Calculated properties

[r²SCAN] Zr2Ir3PtSi4 (P-4m2): zirconium electric field gradient (V_zz) = 6.58 ×10²¹ V/m², EFG asymmetry (Zr) = 0.08, absolute value of eQV_zz/h at the zirconium nucleus = 28.0 MHz, highest Zr NQR frequency = 8.39 MHz